DFT results

- ordered Ga0.875Al0.125As (Cmm2), Si_As (site 1 of 4), substitution level 1/16: DFT (PBEsol) (remark: doubtful) substitution energy E_sub 1.2 eV
- LiNbO3-type ZnTiO3 (R3c), W substituting for Ti, 1 in 8: SOGGA11-X computed maximum bandgap in the neighbourhood of the Fermi energy 3.317 eV, net spin magnetic moment per cell 2 μ_B, largest on-site spin moment 1.494 μ_B [lab value: undoped ZnTiO3 (R-3): band gap 3.1 eV]
- Ca1 Cu2 Ga1 Ge1 (Imm2), neutral Cu_Ge, supercell size: 25 atoms: DFT (PBEsol) DOS within ~0.4 eV of EF 0.420 states/eV per atom
- Mo1 Nb1 Se8 Ta2 (P-6m2), neutral V_Se (site 1 of 4), supercell size: 36 atoms: r2SCAN+rVV10 avg. 1NN radial relaxation around the defect (+ outward, − inward) 0.091 Å, maximum host-atom displacement 0.199 Å